Simulation summary

Zr5TiN6 (space group C2/m), element: Zr by r2SCAN => mean Zr 3d5/2 core-level shift due to screening 0.25 eV